DFT results

RPBE on r2SCAN+rVV10 geometries run on one In atom on free-standing monolayer 1H-MoS2 with O in place of both S atoms of one column (remark: not checked against measurements) finished: penetration barrier through the sheet from the landing site = 7.08 eV
r2SCAN meta-GGA run on HfC (hafnium monocarbide) (space group No. 225), dissolved Mg, rich limits set by the pure elements or spontaneous vacancies, ignoring other compounds (remark: this method missed its lab check; this route is in doubt) finished: Hf-rich equilibrium activation enthalpy of diffusion via V_Hf, with its most stable site as the zero of energy = 11.74 eV, equilibrium activation energy Q for diffusion via Hf vacancies in the C-rich limit, measured from its lowest-energy site = 10.30 eV
DFT (PBEsol) run on TiSi2 (titanium disilicide) (space group No. 63), C_i-V_Ti complex, in a hole beside the vacant site (remark: not checked against measurements) finished: formation energy relative to that of another arrangement of the same pair = -0.08 eV, formation energy relative to the most stable C site in the extreme Ti-rich limit, where a native defect has zero formation energy = 3.02 eV, formation energy relative to the most stable C site in the extreme Si-rich limit, where a native defect has zero formation energy = 0.00 eV, relative formation energy of C (most stable site = 0) at chemical potentials midway between the two limits = 1.13 eV
r2SCAN+rVV10 run on H-terminated Si(110) (apart from the reaction site), band of the O-H stretch of OH bonded to Si (one mode per cell) at the reacting site after the step H2O(g) → OH* + H* (at two bonded surface atoms (bare Si and bare Si)), 1.3 nm² cell (remark: not checked against measurements; the product may have lower forms) finished: IR band intensity per simulation cell (electric field along the surface normal) = 0.5 km/mol
r2SCAN on HSE06 geometries run on monoclinic HfO2 (space group P21/c), Sc on Hf's site next to W on Hf's site, charge 0, spin 1/2, about C1 symmetry, nucleus: Sc with 7 O at 2.05 to 2.31 Å, part of the defect, 3.26 Å from the atom with the most spin (remark: not checked against measurements) finished: C_Q(⁴⁵Sc) = -13.1 MHz
harmonic transition-state theory on r2SCAN+rVV10//rev-vdW-DF2 run on elementary step Pt(CH2CHCH2)2* + * → Pt(CH2CHCH2)* + CH2CHCH2* on Pt(111) (remark: the same calculation in rev-vdW-DF2 missed its lab check on barriers) finished: log10 of the rate constant of the forward reaction in s⁻¹ at 200 °C = 7.9, log10 of the rate constant of the forward reaction in s⁻¹ at 300 °C = 8.9, log10 of the rate constant of the forward reaction in s⁻¹ at 400 °C = 9.6, log10 of the backward rate constant in site⁻¹ s⁻¹ at 300 °C and unit coverages = 6.0, log10 of the probability of reaction per surface impingement from the gas at 300 °C = 0.0
r2SCAN on HSE06 geometries run on AlN (aluminum nitride), point defect Pt_Al, charge -1, spin 1, about Cs symmetry, nucleus: N with 3 Al at 1.84 to 1.85 Å and 1 Pt at 2.17 Å, 2.17 Å from the atom with the most spin (remark: in a test radical the isotropic part was over 25% off the all-electron value) finished: ¹⁴N Fermi contact hyperfine constant = 13.7 MHz, dipolar hyperfine coupling T of ¹⁴N (A∥ = A_iso + 2T) = 4.32 MHz
LAK on r2SCAN geometries run on amorphous Ga-Zn oxide (Ga:Zn = 1:2), Zn atom (bonded to 4 O; 3.78 Å from the defect) at an O vacancy holding one H (charge +1; as H on metal; the missing O was bonded to 1 Ga and 3 Zn; nearest metals Ga at 1.8 Å, Zn at 2.0 Å, Zn at 2.3 Å, Zn at 3.1 Å and Ga at 3.4 Å) (remark: such values missed their lab check; a learned potential made the glass; includes a lasting rearrangement of the glass) finished: ⁶⁷Zn quadrupolar coupling constant C_Q = -15.0 MHz
HSE06-D3(BJ) on r2SCAN+rVV10 geometries run on one H2 molecule on free-standing graphene with a divacancy whose 4 rim atoms each carry one H (remark: r2SCAN+rVV10 missed its lab check on the few such cases measured; partly strain, at r2SCAN+rVV10's lattice constant) finished: saddle-point energy for passage through the sheet, referenced to the gas phase = 2.62 eV, permeation barrier from the physisorbed state = 2.70 eV
HSE06 + one-dimensional multiphonon theory run on 4H-silicon carbide, C_Si-V_Si complex, on the hexagonal site of Si and the hexagonal site of Si, net spin 1 μB at charge +1 and 0 μB at charge 0 (remark: the same atoms are lower as another defect; may be a broken-symmetry spin state; the spin is unsure; the carrier changes its orbital on the way; near or past the s-wave limit, so it only shows fast capture; such values missed their lab check badly, and real capture can be far faster) finished: direct multiphonon hole capture cross-section at room temperature, charge state 0 = 4.7e-14 cm², direct multiphonon hole capture cross-section at 150 K, charge state 0 = 6.9e-14 cm², direct multiphonon hole capture cross-section at 450 K, charge state 0 = 3.6e-14 cm², hole trapping coefficient at room temperature via direct multiphonon emission, trap charge state 0 prior to capture = 4.3e-07 cm³/s, activation energy of the hole capture cross section near 300 K for charge state 0 = -0.02 eV
r2SCAN meta-GGA run on amorphous In-Ga-Zn oxide (In:Ga:Zn = 5:1:6), O atom (bonded to 2 In and 2 Zn; 3.54 Å from the defect) at an O vacancy holding one H (charge -1; as H on metal; the missing O was bonded to 2 In and 1 Ga; nearest metals Ga at 1.6 Å, In at 1.7 Å, In at 2.4 Å, Zn at 3.3 Å and Zn at 3.7 Å) (remark: not checked against measurements; a learned potential made the glass; it may ionize in a larger cell; metals trap two of the electrons, and in HSE06 such forms are almost never as stable as charge +1; without the cell's charged background, about 0.2 eV higher per unit of positive charge; with the core hole its sign may differ) finished: initial-state O 1s core-level binding energy shift relative to the O average in the defect-free film = 0.24 eV, defect-induced initial-state shift in the O 1s binding energy of the same atom = -0.01 eV
HSE06 hybrid DFT run on cassiterite (tin dioxide), Re substituting for Sn, charge +2, spin 1/2, about D2h symmetry, nucleus: O with 3 Sn at 2.05 to 2.10 Å, 3.78 Å from the atom with the most spin, mean of 4 alike finished: integrated p spin density inside the atomic PAW sphere = 0.009 electrons
r2SCAN+rVV10 run on Ge4SeS3 (space group No. 2), point defect Ta_Ge, an ordered alloy, on the 2i site with 3 S neighbours at a mean 2.44 Å finished: shortest Ta–S separation, defect charge +3 = 2.28 Å, Δr(Ta) from the lattice site, q = +3 = 0.77 Å, shortest Ta–S separation, defect charge +2 = 2.36 Å, Δr(Ta) from the lattice site, q = +2 = 0.62 Å, shortest Ta–S separation, defect charge +1 = 2.39 Å, Δr(Ta) from the lattice site, q = +1 = 0.76 Å
DFT (PBEsol) run on Rh (metallic rhodium) (space group No. 225), randomly placed Br atoms on Rh sites, 2.9 per 100 lattice sites finished: rms displacement u_rms of atoms from their lattice sites = 0.05 Å, largest principal strain against the perfect crystal at equal volume, in any cell, uncertain by up to 2 points = 0.1 %
HSE06 hybrid DFT run on polar orthorhombic (Pca21) Hf0.5Zr0.5O2 with Gd on 12.5% of the cation sites, Si on 6.25% of the cation sites and compensating vacancies on 3.12% of the O sites, stress-free, one quasi-random Hf13Zr13Gd4Si2O62 cell, single domain, axis 1 the long one and 3 along the polarization as counted from fluorite (remark: not checked against measurements; the polar phase is strongly distorted; a more distorted form of the stress-free polar phase is lower) finished: second-order elastic constant C44 = 63 GPa, second-order elastic constant C55 = 57 GPa, second-order elastic constant C66 = 89 GPa
r2SCAN on HSE06 geometries run on alpha-aluminium oxide (space group No. 167), point defect Sc_Al, charge -1, spin 1/2, about C1 symmetry, nucleus: O with 3 Al at 1.81 to 1.95 Å and 1 Sc at 2.19 Å, 2.19 Å from the atom with the most spin, the 3rd highest in isotropic coupling's size of 3 such (remark: in a test radical the isotropic part was over 25% off the all-electron value) finished: ¹⁷O isotropic hyperfine coupling constant = -13.5 MHz, ¹⁷O dipolar hyperfine coupling T (A∥ = a_iso + 2T) = -1.31 MHz
r2SCAN+rVV10 run on polar Pca2₁ HfO2 containing Sc on 6.25% of cation sites together with compensating O-site vacancies on 1.56% of O sites, (111) film at -2% biaxial strain, one quasi-random Hf30Sc2O63 cell, uniform polarization reversal through the tetragonal structure (remark: the tetragonal structure is no minimum here, so the path may pass by others) finished: transition-state volume per cation = 32.70 Å³, computed band-gap energy (at the transition state) = 4.40 eV
r2SCAN+rVV10 with HSE06 band edges run on Al2SbAs (space group No. 115), point defect H_As, an ordered alloy, in the growth that favours it most, with chemical potentials relative to the elements of -0.71 eV for H and -1.22 eV for As (remark: a lower state may be missing; not checked against measurements) finished: formation energy at the VBM for charge state +2 = 2.14 eV, formation energy at the VBM for charge state +1 = 2.75 eV
DFT (PBEsol) run on interstitial B at the Σ5 (210)[001] symmetric tilt grain boundary in CsCl-type NiAl, one B atom per 0.37 nm² of boundary, pulled along its normal at 0 K with the lateral lattice held, 88-site bicrystal 5.7 Å across at its narrowest with boundaries 14 Å apart (remark: not checked against measurements; too small to tell from the scatter between runs) finished: segregation-induced change in ideal GB tensile strength relative to the clean GB = 0.0 %
HSE06 hybrid DFT run on V_As near the In0.5Ga0.5P/GaAs(001) interface, with the In0.5Ga0.5P pseudomorphic, 7.7 Å into the GaAs from interface 1, at a site bonded to 4 Ga (remark: one site in one model) finished: total spin magnetisation in charge state +1 = 0.00 Bohr magnetons, d_min(Ga–Ga) across the vacancy, q = +1 = 2.96 Å
HSE06-D3(BJ)//r2SCAN+rVV10 run on (01-12) CrF3 at the fivefold site, reaction Cr* + 3 F* + 2 Al(CH3)3(g) → Cr vacancy + CrF(CH3)2(g) + 2 AlF(CH3)2(g) at a top Cr atom (originally bonded to 5 F), 1.27 nm² cell (remark: r2SCAN+rVV10 missed its lab check on which materials etch; includes a rearrangement of the surface) finished: net reaction energy per atom removed = 4.81 eV
transition-state theory on rev-vdW-DF2//r2SCAN+rVV10 run on LaF3(0001) facet, ligand transfer F* + TiCl4 → Cl* + TiFCl3, which hands Cl to a top La atom (originally bonded to 9 F; already with 1 Cl in place of as many F), 1.33 nm² cell (remark: r2SCAN+rVV10 missed its lab check on barriers; a lower path may exist; other bonds change too; the products lie above the transition state) finished: lg(r/s⁻¹) per free surface site at 250 °C, starting from the gas at a pressure of 1 Torr = 4.2, lg(r/s⁻¹) per free surface site at 350 °C, starting from the gas at a pressure of 1 Torr = 3.6, lg(k/s⁻¹) at 150 °C, reactant already adsorbed = 6.3, lg(k/s⁻¹) at 250 °C, reactant already adsorbed = 7.5, lg(k/s⁻¹) at 350 °C, reactant already adsorbed = 8.2
r2SCAN+rVV10 run on Y/Mo co-substituted rutile TiO2 (2 Y and 1 Mo per 16 f.u., each replacing one Ti), lowest arrangement found, stress-free, space group P1 (remark: not checked against measurements; the rutile cell is partly reconstructed; the rutile cell can't hold a distortion that may lower it) finished: average Ti bond length = 1.947 Å, min. Ti bond length = 1.816 Å, CN_eff(Ti) = 5.6, maximum Ti displacement from the ideal position = 0.28 Å, average Y bond length = 2.217 Å, min. Y bond length = 2.145 Å
ωB97X-D3(BJ) run on reactant complex of the gas-phase oxidative addition Ru(acac)2(CO) + CH3OH → RuH(CH3O)(acac)2(CO), singlet; acac: acetylacetonate finished: O-H bond length (bond that breaks during the reaction) = 0.97 Å, Mayer bond order of the reaction's scissile O–H bond = 0.94, r(Ru–O) for the bond made in the reaction = 2.21 Å, Mayer bond order (MBO) of the Ru–O bond created during the reaction = 0.24, r(Ru–H) for the bond made in the reaction = 2.64 Å, Mayer bond order (MBO) of the Ru–H bond created during the reaction = 0.02